Q: What does DLPNO-CCSD(T)/CBS//B3LYP-D4 plus ωB97M-V/SMD solvation give for F⁻-induced Si–Ge bond scission in the SiGe model cluster SiH$_2$(GeH$_3$)-GeH$_3$ in water (with 2 extra explicit water molecules and 1 M etchant, via an associative route) (remark: this method missed its lab check)?
A: The Gibbs energy of the reactant complex relative to the separated reactants (25 °C) is 36.4 kJ/mol, the Gibbs energy of the first transition state relative to the separated reactants (Si-F forms, 25 °C) is 59.9 kJ/mol, the Gibbs energy of the first intermediate relative to the separated reactants (adduct, 25 °C) is 30.0 kJ/mol, the Gibbs energy of the second intermediate relative to the separated reactants (with the bond broken and a new group on the center, 25 °C) is 58.8 kJ/mol, the Gibbs energy of the third intermediate relative to the separated reactants (with the bond broken and a new group on the center, 25 °C) is 58.4 kJ/mol and the Gibbs energy of the fourth transition state relative to the separated reactants (H transfer, 25 °C) is 72.2 kJ/mol.

Task: estimate the PBE0-D3(BJ)/SMD//B3LYP-D4 result for the aqueous cleavage of the Si-O bond of Si(CH$_2$NH$_2$)(OH)$_2$-OSiH$_3$ (a cluster model of a low-k film or a silane's monolayer) by OH⁻ (with 3 extra explicit water molecules and 1 M etchant, via an associative route) (remark: this method missed its lab check).
Answer: Gibbs energy of the reactant complex relative to the separated reactants (25 °C) -21.4 kJ/mol, Gibbs energy of the first transition state relative to the separated reactants (Si-O forms and H transfer, 25 °C) 43.1 kJ/mol, Gibbs energy of the intermediate relative to the separated reactants (adduct, 25 °C) 12.5 kJ/mol, Gibbs energy of the second transition state relative to the separated reactants (Si-O breaks, 25 °C) 29.1 kJ/mol and Gibbs energy of the product complex relative to the separated reactants (25 °C) -16.3 kJ/mol

Task: estimate the LC-ωPBE-D3(BJ)/SMD//B3LYP-D4 result for the aqueous oxidation of the Si-C bond of Si(OH)F2-CH3 (a cluster model of a low-k organosilicate) by HO2⁻ (3 further explicit waters, etchant at 1 mol/L, multistep oxidation) (remark: this method missed its lab check).
Answer: Gibbs energy of the reactant complex relative to the separated reactants (25 °C) -17.5 kJ/mol, Gibbs energy of the first transition state relative to the separated reactants (Si-O forms, 25 °C) 28.0 kJ/mol, Gibbs energy of the intermediate relative to the separated reactants (adduct, 25 °C) -5.2 kJ/mol, Gibbs energy of the second transition state relative to the separated reactants (C-O forms, Si-C breaks and O-O breaks, 25 °C) 126.3 kJ/mol and Gibbs energy of the product complex relative to the separated reactants (25 °C) -361.0 kJ/mol

Task: estimate the r²SCAN-D4/SMD//B3LYP-D4 result for the aqueous oxidation of the Si-H bond of Si(CH3)3-H (a cluster model of hydrogen-rich SiC or SiCO) by H2O2 (single-step oxidation in 1 M etchant, 3 extra water molecules treated explicitly) (remark: this method missed its lab check).
Answer: Gibbs energy of the reactant complex relative to the separated reactants (25 °C) 26.7 kJ/mol, Gibbs energy of the transition state relative to the separated reactants (Si-O forms, H-O forms, Si-H breaks, O-O breaks and 4 H transfers, 25 °C) 90.3 kJ/mol and Gibbs energy of the product complex relative to the separated reactants (25 °C) -419.6 kJ/mol

Q: What does LC-ωPBE-D3(BJ)/SMD//B3LYP-D4 give for the aqueous cleavage of the Si-O bond of SiF3-OSiH3 (a cluster model of SiO2) by water (no further explicit waters, etchant at 1 mol/L, associative path) (remark: this method missed its lab check)?
A: The Gibbs energy of the reactant complex relative to the separated reactants (25 °C) is 16.1 kJ/mol, the Gibbs energy of the first transition state relative to the separated reactants (Si-O forms, 25 °C) is 27.7 kJ/mol, the Gibbs energy of the first intermediate relative to the separated reactants (adduct, 25 °C) is 21.6 kJ/mol, the Gibbs energy of the second transition state relative to the separated reactants (H transfer, 25 °C) is 109.4 kJ/mol, the Gibbs energy of the second intermediate relative to the separated reactants (adduct, 25 °C) is 39.1 kJ/mol and the Gibbs energy of the third transition state relative to the separated reactants (Si-O breaks, 25 °C) is 45.1 kJ/mol.

Task: estimate the r²SCAN-D4/SMD//B3LYP-D4 result for Si–Si bond rupture in aqueous medium with HF as the etching species (silicon represented by the cluster SiF$_3$–SiH(SiH$_3$)$_2$) (with 3 extra explicit water molecules and 1 M etchant, via an associative route) (remark: this method missed its lab check).
Answer: Gibbs energy of the reactant complex relative to the separated reactants (25 °C) 17.7 kJ/mol, Gibbs energy of the first transition state relative to the separated reactants (Si-F forms and H transfer, 25 °C) 25.3 kJ/mol, Gibbs energy of the first intermediate relative to the separated reactants (adduct, 25 °C) -1.5 kJ/mol, Gibbs energy of the second transition state relative to the separated reactants (Si-Si breaks, 25 °C) 76.1 kJ/mol, Gibbs energy of the second intermediate relative to the separated reactants (with the bond broken and a new group on the center, 25 °C) 67.4 kJ/mol and Gibbs energy of the product complex relative to the separated reactants (25 °C) -87.9 kJ/mol

Q: What does ωB97M-V/C-PCM//B3LYP-D4 give for the aqueous oxidation of the Si-Si bond of SiF-Si at a corner of a ten-atom cage cut from silicon and capped with H, as on a (111) face (a cluster model of silicon) by H2O2 with NH3 (3 further explicit waters, etchant at 1 mol/L, its parts already together, multistep oxidation) (remark: this method missed its lab check)?
A: The Gibbs energy of the reactant complex relative to the separated reactants (25 °C) is 40.4 kJ/mol, the Gibbs energy of the first transition state relative to the separated reactants (Si-O forms and H transfer, 25 °C) is 49.7 kJ/mol, the Gibbs energy of the intermediate relative to the separated reactants (adduct, 25 °C) is 32.2 kJ/mol, the Gibbs energy of the second transition state relative to the separated reactants (Si-O forms, Si-Si breaks, O-O breaks and H transfer, 25 °C) is 42.6 kJ/mol and the Gibbs energy of the product complex relative to the separated reactants (25 °C) is -487.2 kJ/mol.

Task: estimate the LC-ωPBE-D3(BJ)/SMD//B3LYP-D4 result for the aqueous oxidation of the Si-B bond of SiH2(OH)-BH3⁻ (a cluster model of boron-doped silicon) by H2O2 with HF (+3 explicit H2O, [preassociated etchant] = 1 M, one-step oxidation) (remark: this method missed its lab check).
Answer: Gibbs energy of the reactant complex relative to the separated reactants (25 °C) 13.1 kJ/mol, Gibbs energy of the transition state relative to the separated reactants (Si-O forms, B-O forms, Si-B breaks, O-O breaks and H transfer, 25 °C) 160.5 kJ/mol and Gibbs energy of the product complex relative to the separated reactants (25 °C) -468.5 kJ/mol

Q: What does ωB97M-V/C-PCM//B3LYP-D4 give for the aqueous cleavage of the Si-C bond of Si(OH)F2-CH2SiH3 (a cluster model of SiC or SiCO) by OH⁻ with N(CH3)4⁺ (3 further explicit waters, etchant at 1 mol/L, its parts already together, associative path) (remark: this method missed its lab check)?
A: The Gibbs energy of the reactant complex relative to the separated reactants (25 °C) is -37.6 kJ/mol, the Gibbs energy of the first transition state relative to the separated reactants (Si-O forms and 2 H transfers, 25 °C) is 12.7 kJ/mol, the Gibbs energy of the intermediate relative to the separated reactants (adduct, 25 °C) is -52.4 kJ/mol, the Gibbs energy of the second transition state relative to the separated reactants (Si-C breaks and H transfer, 25 °C) is 77.2 kJ/mol and the Gibbs energy of the product complex relative to the separated reactants (25 °C) is -141.7 kJ/mol.

Q: What does ωB97M-V/SMD//B3LYP-D4 give for the aqueous cleavage of the Si-O bond of Si(CH$_2$OH)(OH)$_2$-OSiH$_3$ (a cluster model of a low-k film or a silane's monolayer) by HF (with 3 extra explicit water molecules and 1 M etchant, via an associative route) (remark: this method missed its lab check)?
A: The Gibbs energy of the reactant complex relative to the separated reactants (25 °C) is 19.8 kJ/mol, the Gibbs energy of the first transition state relative to the separated reactants (Si-F forms, 25 °C) is 51.3 kJ/mol, the Gibbs energy of the first intermediate relative to the separated reactants (adduct, 25 °C) is 40.1 kJ/mol, the Gibbs energy of the second transition state relative to the separated reactants (2 H transfers, 25 °C) is 40.1 kJ/mol, the Gibbs energy of the second intermediate relative to the separated reactants (adduct, 25 °C) is 35.3 kJ/mol and the Gibbs energy of the third transition state relative to the separated reactants (Si-O breaks, 25 °C) is 39.7 kJ/mol.

Q: What does ωB97M-V/SMD//B3LYP-D4 give for the breaking of the W-O bond in a cluster model of WO$_3$, WO$_2$(OH)-OWO$_2$OH, on reaction with HF in the aqueous phase (6 additional explicit H₂O, etchant at 1 mol L⁻¹, path starting with binding of the new group at the metal center) (remark: this method missed its lab check; includes the metal's uptake of water; the metal may hold too few waters; forms with a further bridge, which can be much lower, were left out)?
A: The Gibbs energy of the reactant complex relative to the separated reactants (25 °C) is -59.6 kJ/mol, the Gibbs energy of the first transition state relative to the separated reactants (W-F forms and H transfer, 25 °C) is -35.9 kJ/mol, the Gibbs energy of the first intermediate relative to the separated reactants (with the bond whole and a new group other than water on the metal, 25 °C) is -91.2 kJ/mol, the Gibbs energy of the second transition state relative to the separated reactants (H transfer, 25 °C) is -47.2 kJ/mol, the Gibbs energy of the second intermediate relative to the separated reactants (with the bond whole and a new group other than water on the metal, 25 °C) is -68.6 kJ/mol and the Gibbs energy of the third transition state relative to the separated reactants (W-O breaks, 25 °C) is -28.8 kJ/mol.

Task: estimate the PBE0-D3(BJ)/SMD//B3LYP-D4 result for the aqueous oxidation of the Si-H bond of SiH(NH2)2-H (a cluster model of hydrogen-rich nitride or polysilazane) by peracetic acid (1 M etchant, +3 explicit H2O, multi-step oxidation) (remark: this method missed its lab check).
Answer: Gibbs energy of the reactant complex relative to the separated reactants (25 °C) 21.3 kJ/mol, Gibbs energy of the intermediate relative to the separated reactants (adduct, 25 °C) -25.0 kJ/mol, Gibbs energy of the second transition state relative to the separated reactants (H-O forms, Si-H breaks and O-O breaks, 25 °C) 16.8 kJ/mol and Gibbs energy of the product complex relative to the separated reactants (25 °C) -504.0 kJ/mol

Q: What does ωB97M-V/C-PCM//B3LYP-D4 give for acidic Ga–O hydrolysis (cluster: Ga(OH)$_2$(H$_2$O)-OGa(OH)$_2$(H$_2$O), model for: Ga$_2$O$_3$, etchant: aq. H$_3$O⁺) (extra explicit H2O: 3, etchant: 1 mol/L, reaction type: hydrolysis) (remark: this method missed its lab check; includes the metal's uptake of water; the metal may hold too few waters; forms with a further bridge, which can be much lower, were left out)?
A: The Gibbs energy of the reactant complex relative to the separated reactants (25 °C) is -36.0 kJ/mol, the Gibbs energy of the transition state relative to the separated reactants (Ga-O breaks, 25 °C) is 16.6 kJ/mol and the Gibbs energy of the product complex relative to the separated reactants (25 °C) is -14.4 kJ/mol.

Q: What does PBE0-D3(BJ)/SMD//B3LYP-D4 give for acidic Sc–N hydrolysis (cluster: Sc(OH)$_2$(H$_2$O)-NHSc(OH)$_2$(H$_2$O), model for: ScN, etchant: aq. H$_3$O⁺) (extra explicit H2O: 3, etchant: 1 mol/L, reaction type: hydrolysis) (remark: this method missed its lab check; includes the metal's uptake of water; the metal may hold too few waters; forms with a further bridge, which can be much lower, were left out)?
A: The Gibbs energy of the reactant complex relative to the separated reactants (25 °C) is -99.8 kJ/mol, the Gibbs energy of the transition state relative to the separated reactants (Sc-N breaks and 2 H transfers, 25 °C) is -50.8 kJ/mol and the Gibbs energy of the product complex relative to the separated reactants (25 °C) is -157.3 kJ/mol.

Task: estimate the LC-ωPBE-D3(BJ)/SMD//B3LYP-D4 result for acidic Si–O hydrolysis (cluster: SiF$_3$-OSiH$_3$, model for: SiO$_2$, etchant: aq. H$_3$O⁺) (with 2 extra explicit water molecules and 1 M etchant, via an associative route) (remark: this method missed its lab check; probably too high, as the hydronium must stay beside the bond).
Answer: Gibbs energy of the reactant complex relative to the separated reactants (25 °C) 30.5 kJ/mol, Gibbs energy of the first intermediate relative to the separated reactants (adduct, 25 °C) 58.4 kJ/mol, Gibbs energy of the second transition state relative to the separated reactants (2 H transfers, 25 °C) 65.0 kJ/mol, Gibbs energy of the second intermediate relative to the separated reactants (adduct, 25 °C) 64.0 kJ/mol and Gibbs energy of the product complex relative to the separated reactants (25 °C) 51.9 kJ/mol

Task: estimate the ωB97M-V/C-PCM//B3LYP-D4 result for the aqueous cleavage of the B-O bond of B(OH)2-OSi(OH)3 (a cluster model of borosilicate glass) by water (1 further explicit water, in pure water, associative path) (remark: this method missed its lab check).
Answer: Gibbs energy of the reactant complex relative to the separated reactants (25 °C) 10.2 kJ/mol, Gibbs energy of the first transition state relative to the separated reactants (B-O forms, 25 °C) 39.9 kJ/mol, Gibbs energy of the intermediate relative to the separated reactants (adduct, 25 °C) 39.1 kJ/mol, Gibbs energy of the second transition state relative to the separated reactants (B-O breaks and 2 H transfers, 25 °C) 85.8 kJ/mol and Gibbs energy of the product complex relative to the separated reactants (25 °C) 17.0 kJ/mol

Q: What does ωB97M-V/C-PCM//B3LYP-D4 give for neutral Sn–O bond hydrolysis in Sn(OH)$_3$–OSn(OH)$_3$ (SnO$_2$ cluster model) in water (hydrolysis in pure water, 4 additional explicit water molecules) (remark: this method missed its lab check; includes the metal's uptake of water; the metal may hold too few waters; forms with a further bridge, which can be much lower, were left out)?
A: The Gibbs energy of the reactant complex relative to the separated reactants (25 °C) is -110.1 kJ/mol, the Gibbs energy of the transition state relative to the separated reactants (Sn-O breaks and H transfer, 25 °C) is -61.5 kJ/mol and the Gibbs energy of the product complex relative to the separated reactants (25 °C) is -81.4 kJ/mol.

Q: What does LC-ωPBE-D3(BJ)/SMD//B3LYP-D4 give for the Ta–O bond-breaking reaction of the Ta$_2$O$_5$ model cluster TaO(OH)$_2$-OTaO(OH)$_2$ with HO$_2$⁻ (O–O bond retained) in water (3 additional explicit H₂O, etchant at 1 mol L⁻¹, path starting with binding of the new group at the metal center) (remark: this method missed its lab check; includes the metal's uptake of water; the metal may hold too few waters; forms with a further bridge, which can be much lower, were left out)?
A: The Gibbs energy of the reactant complex relative to the separated reactants (25 °C) is -124.4 kJ/mol, the Gibbs energy of the first transition state relative to the separated reactants (Ta-O forms, 25 °C) is -118.0 kJ/mol, the Gibbs energy of the first intermediate relative to the separated reactants (with the bond whole and a new group other than water on the metal, 25 °C) is -132.6 kJ/mol, the Gibbs energy of the second transition state relative to the separated reactants (H transfer, 25 °C) is -126.7 kJ/mol, the Gibbs energy of the second intermediate relative to the separated reactants (with the bond whole and a new group other than water on the metal, 25 °C) is -156.1 kJ/mol and the Gibbs energy of the third intermediate relative to the separated reactants (with the bond whole and a new group other than water on the metal, 25 °C) is -173.1 kJ/mol.

Task: estimate the LC-ωPBE-D3(BJ)/SMD//B3LYP-D4 result for Si–Si bond cleavage in the silicon cluster model SiH$_3$-SiH$_3$ by HF$_2$⁻ in aqueous solution (with 4 extra explicit water molecules and 1 M etchant, via an associative route) (remark: this method missed its lab check).
Answer: Gibbs energy of the reactant complex relative to the separated reactants (25 °C) 27.9 kJ/mol, Gibbs energy of the first transition state relative to the separated reactants (Si-F forms, 25 °C) 72.8 kJ/mol, Gibbs energy of the first intermediate relative to the separated reactants (adduct, 25 °C) 64.8 kJ/mol, Gibbs energy of the second intermediate relative to the separated reactants (with the bond broken and a new group on the center, 25 °C) 105.7 kJ/mol, Gibbs energy of the third transition state relative to the separated reactants (2 H transfers, 25 °C) 110.6 kJ/mol and Gibbs energy of the product complex relative to the separated reactants (25 °C) -63.5 kJ/mol

Q: What does ωB97M-V/SMD//B3LYP-D4 give for the cleavage of the Si-O bond in the hydrogen silsesquioxane model cluster SiH(OSiH$_3$)$_2$-OSiH$_3$ by aqueous HF$_2$⁻ (with 3 extra explicit water molecules and 1 M etchant, via an associative route) (remark: this method missed its lab check)?
A: The Gibbs energy of the reactant complex relative to the separated reactants (25 °C) is 39.7 kJ/mol, the Gibbs energy of the first intermediate relative to the separated reactants (adduct, 25 °C) is 38.1 kJ/mol, the Gibbs energy of the second transition state relative to the separated reactants (2 H transfers, 25 °C) is 51.6 kJ/mol, the Gibbs energy of the second intermediate relative to the separated reactants (adduct, 25 °C) is 37.6 kJ/mol, the Gibbs energy of the third intermediate relative to the separated reactants (adduct, 25 °C) is 43.0 kJ/mol and the Gibbs energy of the third transition state relative to the separated reactants (Si-O breaks, 25 °C) is 46.6 kJ/mol.

Task: estimate the r²SCAN-D4/SMD//B3LYP-D4 result for F⁻-induced Ge–O bond scission in the GeO$_2$ model cluster Ge(OH)$_3$-OGe(OH)$_3$ in water (no extra explicit H2O, [etchant] = 1 M, associative mechanism) (remark: this method missed its lab check; with so few waters the separated reactants lie too high, so the etchant seems too reactive).
Answer: Gibbs energy of the reactant complex relative to the separated reactants (25 °C) -72.6 kJ/mol, Gibbs energy of the first transition state relative to the separated reactants (Ge-F forms, 25 °C) -67.6 kJ/mol, Gibbs energy of the intermediate relative to the separated reactants (adduct, 25 °C) -91.0 kJ/mol and Gibbs energy of the product complex relative to the separated reactants (25 °C) -44.8 kJ/mol

Task: estimate the LC-ωPBE-D3(BJ)/SMD//B3LYP-D4 result for the aqueous cleavage of the Sc-O bond of ScCl2(H2O)-OSc(OH)2(H2O) (a cluster model of Sc2O3) by water (3 further explicit waters, in pure water, hydrolysis) (remark: this method missed its lab check; includes the metal's uptake of water; the metal may hold too few waters; forms with a further bridge, which can be much lower, were left out).
Answer: Gibbs energy of the reactant complex relative to the separated reactants (25 °C) -103.4 kJ/mol, Gibbs energy of the transition state relative to the separated reactants (Sc-O breaks, 25 °C) -46.8 kJ/mol and Gibbs energy of the product complex relative to the separated reactants (25 °C) -67.1 kJ/mol

Task: estimate the ωB97M-V/SMD//B3LYP-D4 result for the aqueous CH3C(O)OOH oxidation of Si-C in Si(OH)$_2$F-CH$_3$, a cluster model for low-k organosilicate glass (1 M etchant, +3 explicit H2O, multi-step oxidation) (remark: this method missed its lab check).
Answer: Gibbs energy of the reactant complex relative to the separated reactants (25 °C) 15.5 kJ/mol, Gibbs energy of the intermediate relative to the separated reactants (adduct, 25 °C) 62.6 kJ/mol and Gibbs energy of the product complex relative to the separated reactants (25 °C) -317.1 kJ/mol

Q: What does ωB97M-V/SMD//B3LYP-D4 give for cleavage of Si-O in Si(CF$_3$)(OH)$_2$-OSiH$_3$(aq) under acid hydrolysis by H$_3$O⁺, cluster model of a low-k dielectric film or silane monolayer (with 3 extra explicit water molecules and 1 M etchant, via an associative route) (remark: this method missed its lab check; probably too high, as the hydronium must stay beside the bond)?
A: The Gibbs energy of the reactant complex relative to the separated reactants (25 °C) is 34.4 kJ/mol, the Gibbs energy of the first transition state relative to the separated reactants (Si-O forms, 25 °C) is 57.5 kJ/mol, the Gibbs energy of the first intermediate relative to the separated reactants (adduct, 25 °C) is 52.7 kJ/mol, the Gibbs energy of the second transition state relative to the separated reactants (H transfer, 25 °C) is 75.1 kJ/mol, the Gibbs energy of the second intermediate relative to the separated reactants (adduct, 25 °C) is 74.3 kJ/mol and the Gibbs energy of the third transition state relative to the separated reactants (Si-O breaks and H transfer, 25 °C) is 82.5 kJ/mol.

Task: estimate the ωB97M-V/SMD//B3LYP-D4 result for the breaking of the Mo-O bond in a cluster model of MoO$_3$, MoO$_2$(OH)-OMoO$_2$OH, on reaction with H$_3$PO$_4$ in the aqueous phase (4 additional explicit H₂O, etchant at 1 mol L⁻¹, path starting with binding of the new group at the metal center) (remark: this method missed its lab check; includes the metal's uptake of water; the metal may hold too few waters; forms with a further bridge, which can be much lower, were left out).
Answer: Gibbs energy of the reactant complex relative to the separated reactants (25 °C) 4.6 kJ/mol, Gibbs energy of the first transition state relative to the separated reactants (Mo-O forms, 25 °C) 10.3 kJ/mol, Gibbs energy of the first intermediate relative to the separated reactants (with the bond whole and a new group other than water on the metal, 25 °C) -19.7 kJ/mol, Gibbs energy of the second transition state relative to the separated reactants (H transfer, 25 °C) 9.9 kJ/mol, Gibbs energy of the second intermediate relative to the separated reactants (with the bond whole and a new group other than water on the metal, 25 °C) -0.4 kJ/mol and Gibbs energy of the third transition state relative to the separated reactants (Mo-O breaks, 25 °C) 25.3 kJ/mol

Q: What does r²SCAN-D4/SMD//B3LYP-D4 give for the aqueous cleavage of the Ge-Ge bond of GeH(GeH3)(OH)-GeH3 (a cluster model of germanium) by F⁻ with NH4⁺ (3 further explicit waters, etchant at 1 mol/L, its parts already together, direct path with no adduct) (remark: this method missed its lab check)?
A: The Gibbs energy of the reactant complex relative to the separated reactants (25 °C) is 15.5 kJ/mol, the Gibbs energy of the first transition state relative to the separated reactants (Ge-F forms and Ge-Ge breaks, 25 °C) is 111.0 kJ/mol, the Gibbs energy of the first intermediate relative to the separated reactants (with the bond broken and a new group on the center, 25 °C) is 106.6 kJ/mol, the Gibbs energy of the second intermediate relative to the separated reactants (with the bond broken and a new group on the center, 25 °C) is 113.3 kJ/mol, the Gibbs energy of the third transition state relative to the separated reactants (H transfer, 25 °C) is 115.1 kJ/mol and the Gibbs energy of the product complex relative to the separated reactants (25 °C) is 37.9 kJ/mol.

Task: estimate the ωB97M-V/SMD//B3LYP-D4 result for the Si-Si bond of SiF$_2$-Si on an edge of an H-terminated ten-atom silicon cluster (a (100) surface model), oxidized by H$_2$O$_2$ in the presence of NH$_3$ in water (3 more explicit waters, c(etchant) = 1 mol/L, etchant preassembled, oxidation in multiple steps) (remark: this method missed its lab check).
Answer: Gibbs energy of the reactant complex relative to the separated reactants (25 °C) 29.5 kJ/mol, Gibbs energy of the first transition state relative to the separated reactants (Si-O forms and 2 H transfers, 25 °C) 29.7 kJ/mol, Gibbs energy of the intermediate relative to the separated reactants (adduct, 25 °C) -12.2 kJ/mol, Gibbs energy of the second transition state relative to the separated reactants (Si-O forms, Si-Si breaks and O-O breaks, 25 °C) 4.5 kJ/mol and Gibbs energy of the product complex relative to the separated reactants (25 °C) -539.8 kJ/mol

Q: What does ωB97M-V/C-PCM//B3LYP-D4 give for the reaction SiF$_3$-OGa(OH)$_2$(H$_2$O) + HF (aqueous Si–O cleavage, Ga silicate cluster model) (with 3 extra explicit water molecules and 1 M etchant, via an associative route) (remark: this method missed its lab check; includes the metal's uptake of water; the metal may hold too few waters; forms with a further bridge, which can be much lower, were left out)?
A: The Gibbs energy of the reactant complex relative to the separated reactants (25 °C) is -11.4 kJ/mol, the Gibbs energy of the first transition state relative to the separated reactants (Si-F forms, 25 °C) is 3.0 kJ/mol, the Gibbs energy of the first intermediate relative to the separated reactants (adduct, 25 °C) is -24.1 kJ/mol, the Gibbs energy of the second transition state relative to the separated reactants (H transfer, 25 °C) is -13.5 kJ/mol, the Gibbs energy of the second intermediate relative to the separated reactants (adduct, 25 °C) is -17.3 kJ/mol and the Gibbs energy of the third transition state relative to the separated reactants (Si-O forms, 25 °C) is -4.2 kJ/mol.

Q: What does PBE0-D3(BJ)/SMD//B3LYP-D4 give for the aqueous cleavage of the Si-O bond of Si(OH)F2-OSi(OH)3 (a cluster model of SiO2) by F⁻ with NH4⁺ (3 further explicit waters, etchant at 1 mol/L, its parts already together, associative path) (remark: this method missed its lab check)?
A: The Gibbs energy of the reactant complex relative to the separated reactants (25 °C) is -12.9 kJ/mol, the Gibbs energy of the first transition state relative to the separated reactants (Si-F forms, 25 °C) is 16.5 kJ/mol, the Gibbs energy of the first intermediate relative to the separated reactants (adduct, 25 °C) is -24.8 kJ/mol, the Gibbs energy of the second transition state relative to the separated reactants (Si-O forms, 25 °C) is 20.5 kJ/mol, the Gibbs energy of the second intermediate relative to the separated reactants (adduct, 25 °C) is 12.3 kJ/mol and the Gibbs energy of the third transition state relative to the separated reactants (3 H transfers, 25 °C) is 41.0 kJ/mol.

Q: What does ωB97M-V/SMD//B3LYP-D4 give for the cleavage of the Si–H bond in SiH(SiH$_3$)F-H (Si cluster model) by aqueous HF$_2$⁻ (with 3 extra explicit water molecules and 1 M etchant, via an associative route) (remark: this method missed its lab check)?
A: The Gibbs energy of the reactant complex relative to the separated reactants (25 °C) is 21.8 kJ/mol, the Gibbs energy of the intermediate relative to the separated reactants (adduct, 25 °C) is 7.0 kJ/mol, the Gibbs energy of the second transition state relative to the separated reactants (Si-O forms, Si-H breaks and H transfer, 25 °C) is 52.1 kJ/mol and the Gibbs energy of the product complex relative to the separated reactants (25 °C) is -95.2 kJ/mol.

Q: What does ωB97M-V/C-PCM//B3LYP-D4 give for the aqueous HF/acetic acid etch step that breaks the Si-Ge bond of the SiGe model cluster SiH$_2$(GeH$_3$)-GeH$_3$ (associative reaction path, 1 M etchant as a preformed complex, 3 added explicit waters) (remark: this method missed its lab check)?
A: The Gibbs energy of the reactant complex relative to the separated reactants (25 °C) is 41.0 kJ/mol.

Q: What does ωB97M-V/C-PCM//B3LYP-D4 give for aqueous Si–N bond cleavage in Si(OH)$_2$F-NHSiH$_3$ (Si3N4 cluster model) by H2O with the assistance of H$_3$PO$_4$ (with 3 extra explicit water molecules and 1 M etchant, via an associative route) (remark: this method missed its lab check)?
A: The Gibbs energy of the reactant complex relative to the separated reactants (25 °C) is 14.3 kJ/mol.